Simulation summary

1. LaPd2Al2 [P4/nmm], neutral La_Al defect (4-fold site), 30-atom cell, from the pure elements: r2SCAN ΔEf 1.27 eV
2. Ba4AlInSn2As2 [Pm]: GAM enthalpy of formation -0.34 eV/atom
3. orpiment (As2S3) [P2_1/c], Cd_As defect (site 2 of 2), 1 in 16: r2SCAN+D3(BJ)-ATM total spin magnetic moment of the cell 1 Bohr magnetons, largest local magnetic moment (spin contribution) 0.270 Bohr magnetons
4. MgHfCuZn (110) [F-43m], 4.5 Å film: HSE06 calculated band gap 0.00 eV
5. trirutile WV2O6: HSE06 (remark: doubtful: it includes the strain energy of another functional's geometry) enthalpy of formation -2.50 eV/atom
6. beta-PtO2 [Pnnm], (110) surface, 6.4 Å film: HSE06 (remark: doubtful: it includes the strain energy of another functional's geometry) γ_surf 1.56 J/m2
7. Al [I4/mmm], substitutional vanadium dopant, 1 in 36: r2SCAN unit-cell edge length a 2.826 Å, lattice parameter c 3.953 Å, mean dopant-site bond length (CN = 12) 2.767 Å, lattice volume change on a per-atom basis -0.813 %
8. In4GaAsSb4 (100) [Imm2], 9.0 Å film: BEEF-vdW VBM depth below vacuum 4.77 eV